Formula	Case	Method	Remark	Bader atomic charge q(Ru) in the electronic ground state [e]	net Bader charge of the core-ionized ruthenium atom, core-hole charge included [e]
bare RuAl (110) substrate	surface Ru atom (bonded to 6 Al and 4 Ru, and to W and Cl of the adsorbate; 0.2 Å above the adsorbate-free surface's top heavy atom; one of 2 alike) beside reacted WCl6 (split into Cl4W (on Al and Ru) and 2 × Cl (on Al and Ru)), coverage 1.00 per nm²	r2SCAN on r2SCAN+rVV10 geometries	other products may be lower	-1.43	-1.36
bare Ru(0001) surface	surface Ru atom (bonded to 9 Ru, and to C of the adsorbate; 0.1 Å above the adsorbate-free surface's top heavy atom) beside reacted EtI (split into C2H5 (on Ru) and I (on Ru)), coverage 0.99 per nm²	r2SCAN on r2SCAN+rVV10 geometries	other products may be lower	0.10	-0.21